The band of the O-C stretch of CH3 bonded to O (one mode per cell) at the reacting site after the step O-H* + SiMe3(OMe) → O-SiMe2(OMe)* + CH4 on a-SiO2 surface at a coverage of 4.1 OH/nm² (A_cell = 1.5 nm²) was studied in GGA-PBEsol (remark: one small patch, and a learned potential made the glass; the product may have lower forms), where its mean length of the stretching bonds equals 1.432 Å. Within HSE06 ΔSCF on r²SCAN+rVV10 geometries, a surface O atom (bonded to Hf, and to Zn of the adsorbate; 0.1 Å above the adsorbate-free surface's top heavy atom) beside the adsorbed product of the step O-H* + O-ZnEt* → (O)2Zn* + C2H6 (earlier: ZnEt2 binds at O-H and loses Et as C2H6) on OH-terminated m-HfO2(-111) (terminal OH: 2.3 nm⁻², bridging OH: 2.3 nm⁻²) (at a coverage of 0.76/nm²) (remark: its lab check passed, but had no case like this; the product may have lower forms) is found to have a core-level O 1s binding energy (from the vacuum level of the adsorbate-free surface, calibrated to one measured line) of 534.51 eV and a core-level O 1s binding-energy shift (relative to the substrate's own line) of -0.69 eV. A surface Ir atom (bonded to 9 Ir, and to Mo of the adsorbate; 0.1 Å above the adsorbate-free surface's top heavy atom) beside the adsorbed product of the step MoCl5 → MoCl4* + Cl* on pristine iridium (111) substrate (at a coverage of 0.98/nm²) was studied in r²SCAN on r²SCAN+rVV10 geometries (remark: the product may have lower forms), where its Bader charge of Ir (ground state) equals -0.24 e and its Bader charge of Ir (with the core hole, counting its charge) equals -0.39 e. The ligand transfer Cl* + HCOOH → HCOO* + HCl, which hands HCOO to a top Ga atom (originally bonded to 3 N and 2 Cl) on GaN(0001) at θ(Cl) = 0.75 ML with respect to top-layer Ga (A = 1.05 nm² per surface cell) was studied in r²SCAN+rVV10 (remark: not checked against measurements; other bonds change too; the polar slab has an unscreened field), where its reaction energy (from the separated reactants to the adsorbed products, before desorption) equals 0.41 eV.